C replacing B (C_B) (site 6 of 8) in Fe₅Co₃B₈ (Pmm2) (6.25% C) was studied in r2SCAN meta-GGA (remark: doubtful), where its DOS near EF (about ±0.4 eV) equals 0.557 states/eV per atom, its spin polarization ratio near the Fermi energy equals -20.76 %, its total spin magnetic moment of the cell equals 10.65 Bohr magnetons and its largest atomic spin magnetic moment equals 1.744 Bohr magnetons.
Within BEEF-vdW, FeAl₆Si₂ (101̄0) (P6̄2m) (17.3 Å film) is found to have a DOS near EF (about ±0.2 eV) of 0.288 states/eV per atom.
A neutral Sb-site vacancy (V_Sb) (next to 2 Pd) in Ca₂Pd₃Sb₄ (I4/mmm) (36-atom cell) was studied in rev-vdW-DF2, where its DOS near EF (about ±0.4 eV) equals 0.435 states/eV per atom.
In replacing Ni (In_Ni) in B2 NiAl (1 in 16) was studied in BEEF-vdW, where its DOS near EF (about ±0.4 eV) equals 0.396 states/eV per atom.
Within DFT (PBEsol), Co₂Pt₂Ni₃ (001) (I4/mmm) (12.2 Å film) is found to have a work function φ of 5.71 eV.
Zn2TiSnO6 (R3) was studied in DFT (PBEsol), where its volume equals 10.7 Å³/atom.
Cd₄S₃Se (110) (Pmn2₁) (10.9 Å film) was studied in DFT (PBEsol), where its ionization potential equals 5.96 eV.
P substituting for S (site 1 of 3) in MoSTe (P3m1) (1 in 12) was studied in r²SCAN+D3(BJ), where its a-axis length equals 3.356 Å, its unit-cell parameter c equals 19.64 Å, its ⟨d⟩ from the doped site to its 3 NNs equals 2.447 Å and its relative change in volume per atom equals -0.774 %.
Within optB88-vdW, C substituting for N (site 4 of 4) in Mg2SnSiN4 (P21) (1 in 16) is found to have a total spin magnetic moment of the cell of 0.999 Bohr magnetons and a largest atomic spin magnetic moment of 0.329 Bohr magnetons.
CdZnSe₂ (100) (Pmn2₁) (8.2 Å film) was studied in optPBE-vdW, where its CBM depth below vacuum equals 4.43 eV.
A neutral Hf vacancy (next to 3 Se and 3 Te) in a sheet of HfSeTe (27-atom cell, from the pure elements) was studied in PET-OMat-S+D3(BJ) (machine-learned potential), where its formation enthalpy equals 4.80 eV.
Within DFT (PBEsol), BaSn₂Te₃ (C2/c) (remark: without LO-TO splitting) is found to have a highest-frequency Γ mode without LO–TO splitting of 147 cm^-1.
Within HSE06 hybrid DFT, a neutral Rh-on-Si antisite (Rh_Si) in MgRh₂Si (P4/mmm) (32-atom cell, from the pure elements) (remark: doubtful: it includes the strain energy of another functional's geometry) is found to have a formation enthalpy of 2.46 eV.
GaNbO₄ (C2/m) was studied in HSE06 hybrid DFT, where its calculated energy gap equals 5.22 eV.
Within r²SCAN+SOC, Au₆Ag₂In (C2/m) (remark: doubtful: it includes the strain energy of another functional's geometry) is found to have a formation energy per atom of -0.09 eV per atom.
Ag₅In₂Sn₂ (010) (P1̄) (10.2 Å film) was studied in DFT (PBEsol) (remark: doubtful), where its DOS near EF (about ±0.2 eV) equals 0.273 states/eV per atom.